DFT results

At the r2SCAN with half a core hole level, an O atom (neighbours In at 2.11 Å (which has 6 O), In at 2.13 Å (6 O), In at 2.19 Å (6 O), In at 2.37 Å (6 O)) in a-InGaZnO (In:Ga:Zn = 3:1:1) (defect-free, quenched sample 3, 1 eV broadening, energy scale calibrated to ZnO's measured peak) (remark: not checked against measurements; a learned potential made the glass) shows an O K-edge absorption cross section at the 1st of 4 peaks of 1.29 Mb, an absolute height of the 2nd of 4 peaks in the oxygen K-edge absorption spectrum of 0.83 Mb, an O K-edge NEXAFS cross section at the 3rd of 4 maxima of 0.81 Mb and an O K-edge NEXAFS peak height (absolute cross section, 4th of 4 peaks) of 0.47 Mb.
At the PBE0-D3(BJ) level, gaseous [Y(vinyl)3]2 shows a closest Y-C separation between the central atom and its ligands of 2.313 Å, a longest Y–C distance from central atom to ligand of 2.630 Å, an IAO net atomic charge on the central yttrium atom of 1.09 e, a Bader partial charge on the Y centre of 1.98 e and a spacing between the two central atoms of 2.888 Å.
At the ωB97M-V//ωB97X-D3(BJ) level, the gas-phase reaction HfCpCl3 + C6H5OH → Hf(OC6H5)CpCl2 + HCl (second reactant: a molecular model of a phenolic hydroxyl; surface modeled: an oxidised carbon mask, or a resist) (remark: not checked against measurements) shows an enthalpy of activation at 298 K (singlet pathway, from separated reactants) of 18.0 kJ/mol.
At the HSE06 (partly with r2SCAN force constants) + T-matrix and Boltzmann transport level, the point defect Fe_Al in 2H-AlN (charge +1, 4 unpaired electrons, no free-carrier scattering, 1e20 defects/cm³) (remark: the same calculation in r2SCAN missed its lab check on dopants that give free carriers; the defect's scattering is probably a little low; leaves out scattering by the defect's spin or reorientation) shows a mean defect-induced phonon scattering rate at 2 THz of 0.91 ns⁻¹, a mean defect-induced phonon scattering rate at 3 THz of 5.0 ns⁻¹, a mean defect-induced phonon scattering rate at 4 THz of 20 ns⁻¹, a mean defect-induced phonon scattering rate at 6 THz of 180 ns⁻¹, a mean defect-induced phonon scattering rate at 8 THz of 98 ns⁻¹ and a mean defect-induced phonon scattering rate at 12 THz of 120 ns⁻¹.
According to ωB97M-V//ωB97X-D3(BJ), gaseous Si(iBu)Cl2 (name: dichloro(isobutyl)silicon) has a weight of Si-centered 3p orbitals in the relaxed anion's excess-electron orbital of 40 %, a weight of Si-centered 3s orbitals in the relaxed anion's excess-electron orbital of 25 %, a weight of Cl-centered 3p orbitals in the relaxed anion's excess-electron orbital of 17 %, a weight of C-centered 2p orbitals in the relaxed anion's excess-electron orbital of 10 % and an excess-electron orbital RMS radius (optimised anion) of 2.0 Å.
According to transition-state theory on HSE06-D3(BJ)//r2SCAN+rVV10 with a ωB97M-V cluster correction, the reaction BH3(g) → BH2* + H* (dissociative adsorption; BH2 goes to the Sn atom and H to the Ge atom) at the two atoms of one dimer (bare Ge and bare Sn) on otherwise H-covered Ge(001)-2×1 (2.56 nm² cell) (remark: r2SCAN+rVV10 missed its lab check on barriers) has a log10 k (s⁻¹) for barrier crossing from the adsorbed state, 300 °C of 11.9, a log10 k (s⁻¹) for barrier crossing from the adsorbed state, 400 °C of 12.1 and a log10 k (s⁻¹) for barrier crossing from the adsorbed state, 500 °C of 12.2.
According to DLPNO-CCSD(T)/CBS//B3LYP-D4 plus ωB97M-V/SMD solvation, the breaking of the Si-N bond by F⁻(aq) in silicon nitride modeled as the cluster Si(NHSiH3)2(OH)-NHSiH3 (3 further explicit waters, etchant at 1 mol/L, associative path) (remark: this method missed its lab check; ωB97M-V's Si-N barriers are far below those from measured etch rates) has a Δ‡G at 25 °C (greatest increase from the reactants or any preceding local minimum) of 71.2 kJ/mol and a decadic logarithm of the Eyring–Polanyi rate per bond in s⁻¹ at 25 °C with etchant at 1 mol dm⁻³ of 0.3.
At the r2SCAN on r2SCAN+rVV10 geometries level, a C atom (in CO; bonded to O, and to 2 Si of the surface) of reacted CO (inserted into a surface Si-Si bond) on Si(100)-(2×1), with one H on each dimer atom (coverage 0.85 per nm²) (remark: other products may be lower; less sure, as electrons probably drifted into a level that the hole pulls down) shows a net Bader charge of the core-ionized carbon atom, core-hole charge included of -0.60 e and a number of electrons gained by the adsorbate on core-hole formation from Bader analysis, which overestimates the charge transfer of 0.77.
According to LC-ωPBE-D3(BJ)/SMD//B3LYP-D4, the aqueous cleavage of the Si-H bond of Si(OSiH3)3-H (a cluster model of silicon's native oxide) by HF with HCl (3 further explicit waters, etchant at 1 mol/L, its parts already together, associative path) (remark: this method missed its lab check) has a Gibbs free energy of association of the separated reactants into the reactant complex at 25 °C of 38.6 kJ/mol, a first transition-state Gibbs energy referenced to infinitely separated reactants (silicon–fluorine bond formation and 3 hydrogen transfers, 25 °C) of 76.8 kJ/mol, a G_rel of the intermediate (adduct, 25 °C, separated reactants as reference) of 50.0 kJ/mol, a Gibbs energy change from the separated reactants to transition state 2 (Si–H bond scission accompanied by hydrogen transfer) at 25 °C of 89.8 kJ/mol and a free energy of the product complex with respect to the isolated reactants at 25 °C of -68.4 kJ/mol.
According to ωB97M-V/SMD//B3LYP-D4 with 12 explicit outer waters plus a DLPNO-CCSD(T) correction found without them, the aqueous-phase conversion of [Ga(H2O)6]³⁺ to [Ga(C2H2O2S)(H2O)4]⁺ by uptake of C2H2O2S²⁻ and loss of 2 H2O (ligand, in any protonation state: thioglycolate) (remark: the same calculation in ωB97M-V/SMD missed its lab check; the method's mean absolute error on like measurements is 2.3 log units) has a log₁₀ K_bind (25 °C) of 17.5.
According to PBEsol on r2SCAN geometries, interstitial Zn in a-SiOₓ with stoichiometry parameter x = 1.75 (Fermi level at mid-gap) (remark: not checked against measurements; the glass is a bond-switching model; no lower charge was tried) has a lowest-energy charge state of 0.00 e.
At the optB88-vdW//r2SCAN+rVV10 level, the reaction [C5H9O2]* + MoO2Cl2 → Cl* + [C5H9O2]MoO2Cl* at a full inhibitor layer of pivalic acid (bound by tBuCOOH → C5H9O2* + ½ H2; 3.9 per nm²), less one molecule per cell, on clean TiN(100) surface (1.78 nm² cell) (remark: not checked against measurements; other bonds change too) shows an E(adsorbed products) − E(separated reactants) of 0.90 eV.
According to r2SCAN on r2SCAN+rVV10 geometries, a C atom (bonded to 3 H and C; 2.4 Å above the adsorbate-free surface's top heavy atom) of intact adsorbed C2H6 on Ru(0001), with a quarter layer of O in hcp hollows (2×2) (coverage 0.99 per nm²) has a C Bader charge (ground state) of 0.04 e, a net Bader charge of the core-ionized carbon atom, core-hole charge included of -1.11 e and a number of electrons gained by the adsorbate on core-hole formation from Bader analysis, which overestimates the charge transfer of 0.23.
At the r2SCAN+rVV10 level, the band of the skeletal bend at Si bonded to C and three O (the higher in wavenumber of 2 such; one mode per cell) at the reacting site after the step O-H* + SiPh(OMe)3 → O-SiPh(OMe)2* + MeOH on a-SiO2 (4.1 OH/nm²) (1.5 nm² cell) (remark: one small patch, and a learned potential made the glass; the product may have lower forms; less sure, as it couples to atoms that were held) shows a fraction of the band's vibrational character from the assigned motion of 21 %.
At the r2SCAN + transition-state theory level, H_i defect in amorphous In-Zn oxide, cation ratio In:Zn = 1:2 (remark: a learned potential made the glass; the activation energy is too high, to judge by measurements) shows a sample-to-sample spread (σ) of the diffusion activation energy E_a, q = +1, over 100–400 °C of 0.14 eV.
According to HSE06 + Boltzmann transport with a constant mean free path, LiPtGa2 in Fm-3m, No. 225 (r2SCAN structure) (remark: the same calculation in r2SCAN missed its lab check) has an apparent carrier concentration from the magnitude of the mean Hall coefficient at 295 K of 2.55 ×10²² cm⁻³ and a Hall mobility per nm of mean free path at 295 K of 2.25 cm²/(V s).
According to PBE0-D3(BJ) on r2SCAN+rVV10 geometries, the reaction Si-O + NH3 → Si-NH2 + H-O of one molecule with one Si-O bond in amorphous Si4O5N2 (at one 1.67 Å bond picked for a low transition state and for a low product, with the attacked Si bonded to 3 O and 1 N, and the leaving O to 2 Si at an angle of 91° to the bond) (remark: barely checked against measurements; a learned potential made the glass; probably about 0.2 eV too low, to judge by coupled cluster on molecules; the highest of 2 saddles) has a barrier height ΔE‡ relative to the infinitely separated molecule and glass of 0.29 eV.
According to r2SCAN molecular dynamics, one impact of a neutral 6.8 eV Xe atom on clean Pt(111) surface (incident at 30° from the normal, on a line that passes 1.73 Å from Pt at the top and 1.21 Å from Pt at the top, slab at 0 K) (remark: one trajectory, not a mean) has a residual kinetic energy of the retained atoms when the run ends at 407 fs of 1.92 eV, a potential energy change at the end of the simulation (407 fs) of 1.32 eV and a time-integrated power lost through damping to the surrounding solid at the end of the 407 fs trajectory of 1.09 eV.
At the scalar-relativistic MP2 level, an isolated pair of neutral V and Ru atoms (lowest electronic state found, relative to the separate atoms) (remark: not checked against measurements) shows an interaction energy at a separation of 0.7 Å of 524.9 eV, an interaction energy at a separation of 0.8 Å of 290.3 eV, an interaction energy at a separation of 0.9 Å of 164.1 eV, an interaction energy at a separation of 1 Å of 93.25 eV, an interaction energy at a separation of 1.1 Å of 51.41 eV and an interaction energy at a separation of 1.5 Å of -5.119 eV.
According to rev-vdW-DF2, SiBr on Mo(321) has a shortest Si–Mo bond length between adsorbate and surface of 2.46 Å and an adsorbate Si–Br bond length of 2.26 Å.
According to harmonic transition-state theory on rev-vdW-DF2, SiBrI3(a) → SiBrI2(a) + I(a) on the Si-terminated (110) face of Mo3Si (remark: this method missed its lab check on barriers; the barrier may be too low, as DFT didn't follow the whole path; it probably has a faster way to split) has a log10 k_fwd (s⁻¹) at 200 °C of 10.7, a log10 k_fwd (s⁻¹) at 300 °C of 11.0, a log10 k_fwd (s⁻¹) at 400 °C of 11.2, a base-10 logarithm of the per-site reverse rate constant in s⁻¹ at 300 °C and unit coverages of 5.7 and a log₁₀ of the surface reaction probability per collision from the gas phase at 300 °C of 0.0.
According to ωB97M-V//ωB97X-D3(BJ), As⁺ formation from As(SH)⁺ via SH loss in the gas phase (remark: not checked against measurements; an atom's spin-orbit lowering may be too small) has a ΔE of dissociation at 0 K of 3.99 eV.
According to PBEsol ΔSCF on r2SCAN geometries, the (H_i + Si_Hf) complex in monoclinic HfO2 in P2_1/c, No. 14 (charge +1, atom: Si with 4 O at 1.63 to 1.69 Å, part of the defect) (remark: such values missed their lab check; the frozen core may make Si's shifts 10 to 20% too large) has a Si 2p XPS chemical shift vs. Si on the Hf site (q = 0) of 0.01 eV.
At the transition-state theory with Eckart tunneling on r2SCAN-D4//ωB97X-D3(BJ) level, the vapor-phase conversion of SiH2I2 and AlCl3 into SiHClI2 and AlHCl2 by exchange of ligands (remark: not checked against measurements) shows a log₁₀ of the second-order rate constant (cm³ molecule⁻¹ s⁻¹) in the infinite-pressure limit at 100 °C of -23.8, a log₁₀ of the second-order rate constant (cm³ molecule⁻¹ s⁻¹) in the infinite-pressure limit at 200 °C of -22.1, a log₁₀ of the second-order rate constant (cm³ molecule⁻¹ s⁻¹) in the infinite-pressure limit at 300 °C of -20.9 and a log₁₀ of the second-order rate constant (cm³ molecule⁻¹ s⁻¹) in the infinite-pressure limit at 400 °C of -20.1.